First-principles data

| Compound | System | Theory | Remark | Calculated band gap (counting any defect levels) [eV] |
|---|---|---|---|---|
| zinc blende AlN doped with 25% Nd on the cation sites | stress-free, Al$_{36}$Nd$_{12}$N$_{48}$ SQS supercell, one configuration | HSE06 on r²SCAN+rVV10 geometries | this method missed its lab check; 4f levels left out | 3.50 |